Q: What does r2SCAN meta-GGA give for the (110) surface plane of Fe6Co (I4/mmm) (5.9 Å film)?
A: The electronic density of states near the Fermi level (within about 0.2 eV) is 0.847 states/eV per atom, the spin polarization near E_F is -67.45 % and the maximum site-projected spin moment is 3.054 Bohr magnetons.